Compound & System & Theory & Remark & Result \\
\hline
a-InGaZnO4 (low density, 5.24 g/cc) & Ga atom (neighbours O at 1.82, 1.84 and 1.87 Å; H at 1.61 Å; nearest metal Ga at 3.04 Å; 1.61 Å from the defect) at an O vacancy holding two H (charge 0; as two H on metals; the missing O was bonded to 2 In and 1 Ga; nearest metals Ga at 1.8 Å, In at 2.3 Å, In at 2.4 Å, Ga at 3.2 Å and Ga at 3.4 Å) & r²SCAN & such values missed their lab check; a learned potential made the glass & quadrupole coupling C_Q of ⁷¹Ga 12.4 MHz; field-gradient asymmetry η 0.19 \\
amorphous Ga2O3 & Ga atom (bonded to 5 O at 1.83 to 2.19 Å), defect-free, quenched sample 3 & r²SCAN with semicore states & such values missed their lab check; a learned potential made the glass & quadrupole coupling C_Q of ⁷¹Ga 18.0 MHz \\